{"compound": "ZrO₂ in the monoclinic P21/c phase with cation-site fractions of 6.25% Y and 6.25% Sc and a compensating O-site vacancy fraction of 3.12%", "system": "zero external stress, random alloy modelled by one Zr₂₈Y₂Sc₂O₆₂ SQS", "method": "HSE06", "remark": "not checked against measurements", "mean high-frequency relative permittivity": 4.37}
{"compound": "amorphous SiO₂ with a methylated surface, used as a model of SiOCH, having 2.8 Si-CH₃ and 1.4 OH per square nanometer", "system": "reaction Si(OH)(OtBu)3 → C12H27O4Si* + H* (by O-H scission, opening one of the surface's Si-O bonds; Si(OH)(OtBu)3 = tris(tert-butoxy)(hydroxy)silane), supercell area 1.45 nm², p_gas = 10 Pa", "method": "transition-state theory on HSE06-D3(BJ)//r2SCAN+rVV10", "remark": "r2SCAN+rVV10 missed its lab check on sticking probabilities; a lower path may exist; one patch of a glass that a learned potential made; the slab may have a lower form; with estimated vibrations", "log10 of the net turnover frequency in s⁻¹ at 150 °C, neglecting competing reactions": -8.4, "log10 of the net turnover frequency in s⁻¹ at 250 °C, neglecting competing reactions": -7.6, "log10 of the net turnover frequency in s⁻¹ at 350 °C, neglecting competing reactions": -7.1, "log10 of the net turnover frequency in s⁻¹ at 450 °C, neglecting competing reactions": -6.7}
{"compound": "addition of H₂O to [WOF₅]⁻ with loss of H⁺ to form [WOF₅(OH)]²⁻ in aqueous media", "method": "ωB97M-V/SMD//B3LYP-D4 with 12 explicit outer waters", "remark": "this method missed its lab check; the method's mean absolute error on like measurements is 1.6 log units", "pKa value at 25 °C": 7.1, "Δ_rG° at 25 °C [kJ/mol]": 40.6}
{"compound": "the gas-phase dissociation SnH2(CF3) → SnH(CF3) + H", "method": "CCSD(T)//ωB97X-D3(BJ)", "remark": "not checked against measurements", "bond dissociation energy at 0 K [eV]": 1.86}
{"compound": "isolated neutral Fe–Zr atom pair", "system": "spin-polarized (unrestricted), lowest state found", "method": "scalar-relativistic r2SCAN", "expectation value of the total spin-squared operator S² at r = 0.6 Å": 2.01, "expectation value of the total spin-squared operator S² at r = 0.7 Å": 0.00, "expectation value of the total spin-squared operator S² at r = 0.8 Å": 0.00, "expectation value of the total spin-squared operator S² at r = 0.9 Å": 0.00, "expectation value of the total spin-squared operator S² at r = 1 Å": 0.00, "expectation value of the total spin-squared operator S² at r = 1.1 Å": 0.00}
{"compound": "gas-phase dissociative electron attachment e⁻ + B(CH2SiMe3)Cl2 → B(CH2SiMe3)Cl + Cl⁻", "method": "ωB97M-V//ωB97X-D3(BJ)", "remark": "not checked against measurements", "thermochemical threshold at 0 K [eV]": 1.73}
{"compound": "clean Ir(111)", "system": "surface Ir atom (bonded to H and 9 Ir, and to C of the adsorbate; 0.1 Å above the adsorbate-free surface's top heavy atom) beside intact adsorbed (1,3-cyclohexadiene)(methylcyclopentadienyl)iridium, surface coverage 0.98 nm⁻²", "method": "RPBE ΔSCF on r2SCAN+rVV10 geometries", "remark": "its lab check passed, but had no case like this; partly dissociated, with a bond stretched by over 18%", "Ir 4f7/2 BE (vs. E_F, one-point calibration to experiment) [eV]": 60.58, "binding energy offset of the iridium 4f7/2 photoemission peak from the substrate's own peak [eV]": -0.23}
{"compound": "Sr:HfO₂ in the antipolar Pbca phase, 3.12 cation% Sr, with compensating V_O on 1.56% of O sites", "system": "in-plane lattice fixed to the polar phase's (001) plane at -2% biaxial strain, most stable orientation of this phase, one Hf₃₁SrO₆₃ special quasirandom structure", "method": "PBEsol", "remark": "not checked against measurements", "shortest edge length of the pseudo-cubic unit cell [Å]": 4.922, "intermediate pseudocubic lattice parameter [Å]": 5.135, "max(a_pc, b_pc, c_pc) [Å]": 5.245}
{"compound": "NiSi₂ (nickel disilicide)", "space_group": "Fm3̄m", "system": "glide by [100] on the (001) slip plane, cut at d = 1.39 Å, normal strain ε_⊥ = +3% (tension positive), with the work term of the constant normal stress included", "method": "r2SCAN", "remark": "not checked against measurements", "unstable stacking fault energy γ_usf with relaxation only normal to the slip plane [mJ/m²]": 1605, "normalised shear displacement at the peak of the γ-line, out-of-plane relaxation only": 0.42, "ideal shear strength (atoms relaxed only normal to the slip plane) [GPa]": 14.32}
{"compound": "amorphous InGaZnO₄", "system": "Ga atom (bonded to 4 O and 1 H; to 4 O without the defect; 1.80 Å from the defect) at interstitial H (charge -1; as H on metal; nearest metals Zn at 1.8 Å, Ga at 1.8 Å, In at 2.1 Å, In at 2.7 Å and Zn at 3.1 Å)", "method": "HSE06 on r2SCAN geometries", "remark": "such values missed their lab check; a learned potential made the glass; usually not the lowest form at this charge; the sign means little, as η is near 1", "C_Q (e²qQ/h) of ⁷¹Ga [MHz]": 14.7}
{"compound": "SiH₂ on unpassivated, bare Mo(110)", "system": "coverage 0.89 per nm², reacted: split into SiH (on Mo) and H (on Mo), 1 Si-H bond opened", "method": "vdW-DF2", "remark": "the same calculation in r2SCAN+rVV10 missed its lab check; other products may be lower", "reactive chemisorption energy, gas-phase reference (negative = exothermic) [eV]": -3.47}
{"compound": "Al substituting for Si at the (110) twin boundary in MnP-type NiSi", "system": "1.47 solute atoms per nm²", "method": "PBEsol + Landauer transport", "remark": "the same calculation in r2SCAN missed its lab check on pure metals' clean boundaries; may not be converged", "excess specific resistance relative to the clean boundary [fΩ m²]": 0, "areal resistance [fΩ m²]": 1.15, "mean reflection coefficient for electrons [%]": 41.5, "areal Landauer conductance [×10¹⁵ S/m²]": 0.3609}